Computed values

Calculations on PdVSe5 in Cmcm with r2SCAN+rVV10 yield a plasma frequency of 3.72 eV, a rms Fermi velocity of 7.14 ×10⁵ m/s, a resistivity times mean free path of 26.7 ×10⁻¹⁶ Ω m², a lowest plasma frequency of 0.61 eV, a highest plasma frequency of 4.80 eV and a resistivity times mean free path along best axis of 17.3 ×10⁻¹⁶ Ω m².

With r2SCAN, we obtain for MnNiCu2 in I4/mmm an electrons per atom (filled shells, Mn 3d) of 5.7, a band centre from the Fermi level (filled shells, Mn 3d) of -2.90 eV, an electrons per atom (filled shells, Ni 3d) of 9.0, a band centre from the Fermi level (filled shells, Ni 3d) of -1.73 eV, an electrons per atom (filled shells, Cu 3d) of 9.7 and a band centre from the Fermi level (filled shells, Cu 3d) of -3.17 eV.

Calculations on Ni6Ga2B in Fm-3m with r2SCAN yield a states at the Fermi level per eV per atom of its element (Ni 3d) of 0.60, a states at the Fermi level per eV per atom of its element (Ga 4s) of 0.014, a states at the Fermi level per eV per atom of its element (Ga 4p) of 0.35 and a states at the Fermi level per eV per atom of its element (B 2p) of 0.18.

Calculations on MnPt5As in P4/mmm with r2SCAN yield a colour CIELAB (L*) of 83, a colour CIELAB (a*) of 0.00, a colour CIELAB (b*) of 2 and a colour CIELAB (C*) of 2.